1. WSi2 (I4/mmm), interstitial Cl, most stable site, Cl next to 2 W and 6 Si, Cl taken from HCl with release of H2: r2SCAN+rVV10 on rescaled r2SCAN geometries (remark: not checked against measurements) solution energy without ZPE correction 9.73 eV, energy of solution corrected for zero-point vibrations using r2SCAN frequencies 9.75 eV